Computed values

Compound	Space group	Method	Electronic DOS in a window of about ±0.4 eV centered on the Fermi energy [states/eV per atom]
LiMgAg2	P4/mmm	DFT (PBEsol)	0.343